Calculated properties

When acetone adsorbed on Si(100)-(2×1), with one Cl on each dimer atom (coverage 0.85 per nm², reacted: its O on 1 Si, 1 of its C on 1 Si, inserted into a surface bond, and in the surface 1 Si-Si bond opened) is calculated with RPBE-D3//r2SCAN+rVV10 (remark: not checked against measurements; other products may be lower), the reactive adsorption energy E_ads vs. gas-phase adsorbate (more negative = stronger binding) is 0.08 eV.
When a C atom (in C2H6N; bonded to 3 H and N; C-N 1.46 Å; one of 2 alike) of reacted Sn(NMe2)4 (split into C4H12N2Sn (with no bond to the surface), C2H6N (on Si) and C3H9N (with CH3 from the slab, with no bond to the surface)) on α-cristobalite SiO2(101) with 2.4 OSiMe3 and 2.4 OH per nm² (coverage 0.61 per nm²) is calculated with r2SCAN ΔSCF on r2SCAN+rVV10 geometries (remark: not checked against measurements; one of several forms of this termination; other products may be lower), the carbon 1s binding energy minus that of carbon bonded to 3 hydrogen atoms and one nitrogen atom in gaseous Sn(NMe2)4 is -0.26 eV, the initial-state C 1s CLS (ref.: C bonded to 3 H and N in gas-phase Sn(NMe2)4) is 0.21 eV and the final-state (screening) part of the C 1s shift (relative to C bonded to 3 H and N in gaseous Sn(NMe2)4) is -0.47 eV.
When solid W(C11H14)(CO)3 (C11H14 has SMILES CC1Cc2ccccc2C1C) (molecular crystal, space group P212121, 4 formula units per primitive cell, hypothetical packing copied from the Cr analogue) is calculated with rev-vdW-DF2 (remark: this method missed its lab check on differences between like compounds; this functional's sublimation energies depend on the pseudopotentials), the sublimation energy excluding zero-point and thermal contributions is 121.5 kJ/mol, the ΔH_subl at 298 K (est., static energy less 2RT) is 116.6 kJ/mol, the energy required to separate the crystal into isolated molecules frozen at their crystal geometry is 125.6 kJ/mol and the ΔE_intra (crystal conformation → relaxed gas-phase conformation) is -4.1 kJ/mol.
We ran LAK on r2SCAN geometries on an In atom (bonded to 5 O at 2.05 to 2.35 Å) in amorphous In-Ga-Zn oxide (In:Ga:Zn = 1:3:6) (defect-free, quenched sample 1) (remark: such values missed their lab check, which had only other elements; a learned potential made the glass) and found that its nuclear quadrupole interaction constant C_Q(¹¹⁵In) is 236 MHz.
We ran r2SCAN on an interstitial H atom in diamond-cubic germanium (at the measured lattice, charge +1, D3d symmetry, atom: the defect's H, with 2 Ge as neighbours) and found that its Einstein frequency along the stiffest axis (all other atoms fixed) is 1943 1/cm, its single-atom vibrational frequency along the axis of intermediate stiffness with all other atoms frozen is 334 1/cm and its Einstein wavenumber along the softest principal axis (all other atoms fixed) is 321 1/cm.
We ran r2SCAN+rVV10 on the reaction [C5H13O2Si]* + Ru(tmm)(CO)3 → [C5H13O2Si]Ru(tmm)(CO)2* + CO (Ru(tmm)(CO)3 = tricarbonyl(trimethylenemethane)ruthenium) at a full inhibitor layer of trimethoxy(propyl)silane (bound by Si(nPr)(OMe)3 → SiC5H13O2* + CH2O* + ½ H2; 2.0 per nm²) on bare W(110) (1.48 nm² cell) (remark: an unconfirmed saddle) and found that its interatomic distance between the reacting ruthenium and oxygen atoms at the transition state is 2.83 angstrom and its interatomic distance between the reacting ruthenium and carbon atoms at the transition state is 3.16 angstrom.
When N2 on clean amorphous InGaZnO4 (undissociated, 0.86 molecules/nm²) is calculated with HSE06-D3//r2SCAN+rVV10 (remark: not checked against measurements; one small patch, and a learned potential made the glass), the adsorption energy, defined as E(adsorbate/surface) − E(surface) − E(free adsorbate) is -0.34 eV.
We ran LDA on wurtzite Zn0.67Mg0.33O with Sr on 8.33% of the cation sites (stress-free, one quasi-random Zn28Mg16Sr4O48 cell, single domain) (remark: not checked against measurements) and found that its piezoelectric coefficient e33 is 1.58 C m⁻², its piezoelectric coefficient e31 is -0.60 C m⁻², its piezoelectric coefficient e15 is -0.52 C m⁻² and its e31,f piezoelectric coefficient of a substrate-clamped film is -1.56 C m⁻².
When adsorbed W cluster of size n = 6 on Al(111) (lowest-energy structure lying parallel to the surface) is calculated with r2SCAN+rVV10, the min. d(W–W), intracluster is 2.51 angstrom, the nearest-neighbor distance to a surface Al atom is 2.53 angstrom, the total Hirshfeld spin moment of the cluster is 0.9 μB and the E_adh (vs. isolated cluster at its as-adsorbed geometry, positive if bound) is 17.64 eV.
When polar orthorhombic (Pca21) HfO2 with Eu on 12.5% of the cation sites and compensating vacancies on 3.12% of the O sites (unstressed, one Hf28Eu4O62 special quasi-random structure, single-domain, long axis labelled 1, positive 3 along the polarization relative to the fluorite parent phase) is calculated with r2SCAN+rVV10 (remark: not checked against measurements), the stiffness coefficient C44 is 80 GPa, the stiffness coefficient C55 is 59 GPa and the stiffness coefficient C66 is 105 GPa.
We ran rev-vdW-DF2 on the reaction H2* + Cl* → HCl* + H* on Al-terminated θ-CuAl2(001) precovered with 9.6 Cl per nm² (slab area 1.46 × 10⁻¹⁴ cm² per cell) (remark: the layer has a lower arrangement that the search missed; the barrier may be too high, as the path starts above the reactants' lowest state; the surface itself rearranges; may include a further rebuilding of the surface) and found that its hydrogen–hydrogen distance in the transition structure (bond being broken) is 1.02 angstrom, its H–Cl distance in the transition state, forming bond is 1.55 angstrom, its ν_imag of the transition state (magnitude, slab frozen) is 110 1/cm, its total net Bader charge of the adsorbed species in the TS geometry is -0.90 e and its zero-point energy contribution to the forward activation barrier is 0.02 eV.
When the aqueous cleavage of the Ge-Ge bond of Ge(GeH3)(OH)2-GeH3 (a cluster model of germanium) by HF2⁻ (3 further explicit waters, etchant at 1 mol/L, associative path) is calculated with PBE0-D3(BJ)/SMD//B3LYP-D4 (remark: this method missed its lab check), the Gibbs free energy of association of the separated reactants into the reactant complex at 25 °C is 14.8 kJ/mol, the Gibbs free energy of the first transition state (Ge-F bond formation) relative to the separated reactants at 25 °C is 53.1 kJ/mol, the ΔGIM relative to the sum of the isolated reactants (adduct intermediate, T = 25 °C) is 48.9 kJ/mol, the G_rel(TS2) for Ge-Ge scission and H transfer (T = 25 °C, isolated reactants = 0) is 135.2 kJ/mol and the Gibbs free energy of the product complex relative to the separated reactants at 25 °C is 11.0 kJ/mol.